First-principles data

compound  space group  case  theory  remark  result
tungsten (W)  Im-3m, No. 229  H at an interstitial site, at 1 bar H2, assuming no compound formation  PBEsol on rescaled r2SCAN geometries  -  log10 of the solubility in H atoms per host atom (100 °C) -14.6; log10 of the solubility in H atoms per host atom (400 °C) -9.4; log10 of the solubility in H atoms per host atom (800 °C) -7.0
the gas-phase dissociation Me2C=CH2⁺ → CH3C(CH2)2 + H⁺  -  parent molecule: isobutene  ωB97M-V//ωB97X-D3(BJ)  not checked against measurements  dissociation energy at 0 K 8.30 eV
dissociation of an isolated YH3 molecule into YH2 and H⁻ upon capture of a free electron  -  -  r2SCAN-D4//ωB97X-D3(BJ)  not checked against measurements  thermochemical threshold energy at 0 K 2.25 eV
gaseous AuCl(NH3)⁻  -  doublet, in loosely held pieces, anion of: amminechlorogold  ωB97X-D3(BJ)  -  Au-Cl distance 2.427 Å; Au-N distance 3.601 Å
Co  P63/mmc  cleavage through a sheet of Se on Co sites in the (0001) plane, 4.78 Se per nm² or 1 per 4 primitive cells of the plane, neutral cell, cut between atomic planes 1.98 Å apart  RPBE on rescaled PBEsol geometries  the same calculation in PBEsol missed its lab check  change in the relaxed work of separation per Se atom (its segregation energy from the crystal to the new surface, negative if it embrittles) -2.08 eV; relative change in the relaxed work of separation (from the pure crystal's) -40.1 %
cubic yttrium oxide  -  Bi-for-Y substitution, site 8a, first coordination shell 6 × O, average site–O distance 2.28 Å  r2SCAN with HSE06 band edges  spin-orbit coupling matters here, and is left out; the host's gap may be too narrow  transition level above valence band (+2/0) 1.75 eV; transition level below conduction band (+2/0) 3.91 eV; transition level above valence band (0/-2) 4.74 eV; transition level below conduction band (0/-2) 0.91 eV
zinc-blende GaP  F-43m  Tc on Ga's site, net spin 0 μB at charge 0 and 1 μB at charge -1  HSE06 hybrid DFT  such energies were too low in their lab check  vertical emission energy if radiative (electron capture at charge 0) 0.37 eV; vertical photoionization energy (electron release from charge -1) 0.73 eV; vertical emission energy if radiative (hole capture at charge -1) 1.53 eV; vertical photoionization energy (hole release from charge 0) 1.89 eV
gaseous MgH2  -  name: magnesium dihydride  ωB97M-V//ωB97X-D3(BJ)  -  H 1s share of the orbital emptied by vertical ionization 95 %; share of the orbital emptied by vertical ionization that lies outside the free atoms' occupied shells 5 %; root-mean-square radius of the orbital emptied by vertical ionization 1.9 Å
amorphous Ga2O3  -  O atom (bonded to 3 Ga; 3.98 Å from the defect) at an O vacancy holding two H (charge 0; as two H on metals; the missing O was bonded to 3 Ga; nearest metals Ga at 1.7 Å, Ga at 1.9 Å, Ga at 2.1 Å, Ga at 2.9 Å and Ga at 3.2 Å)  HSE06 on r2SCAN geometries  such values missed their lab check; a learned potential made the glass  quadrupole coupling C_Q of ¹⁷O 4.57 MHz
α-cristobalite SiO2(101) with 4.9 single silanols per nm²  -  reaction O-H* + NbF5 → O-NbF4* + HF (first ligand exchange), 1.63 nm² cell  r2SCAN+rVV10  so low a frequency is only rough  lower bound on the transition state's imaginary frequency 132 cm-1
Ir(111) with adsorbed CH3CH2CHC  -  -  r2SCAN+rVV10//rev-vdW-DF2  the same calculation in rev-vdW-DF2 missed its lab check  formation energy (against CH4(g) and H2(g)) 2.44 eV
amorphous In-Ga mixed oxide with a molar In-to-Ga ratio of 1:1  -  O atom (bonded to 3 Ga; 2.93 Å from the defect) at an O vacancy (charge +2; the missing O was bonded to 1 In and 2 Ga; nearest metals Ga at 2.3 Å, Ga at 2.3 Å, Ga at 2.6 Å, Ga at 2.8 Å and In at 3.1 Å)  HSE06 on r2SCAN geometries  such values missed their lab check; a learned potential made the glass  quadrupole coupling C_Q of ¹⁷O 6.76 MHz